Computed values

water-mediated scission of the Si–O bond in the silicon model cluster SiH(SiH3)2–OH in the aqueous phase, associative mechanism, in pure water, 3 extra water molecules treated explicitly by r2SCAN-D4/SMD//B3LYP-D4 (remark: this method missed its lab check; the change with temperature is unreliable) → lg(k/s⁻¹) per bond from Eyring theory in pure H2O at 80 °C -0.6, lg(k/s⁻¹) per bond from Eyring theory in pure H2O at 160 °C 0.2
oxygen vacancy (V_O) in the vicinity of the Si2N2O/Si(001) interface, z = 1.9 Å into a-Si2N2O (z = 0 at interface 1), bonding neighbors: 2 Si by HSE06 (remark: one site in one model) → net magnetic moment (spin only) in charge state +2 0.00 μ_B, minimum silicon–silicon separation across the vacancy in the +2 charge state 3.64 Å